Simulation summary

We ran hybrid DFT (HSE06) on Y3GaN (#221) (-0.8% uniaxial strain along [001]) and found that its DOS near EF (about ±0.2 eV) is 0.332 states/eV per atom, its total energy per atom referenced to zero strain is 0.809 meV/atom and its applied uniaxial stress (σ > 0 for tension) is -1.546 GPa.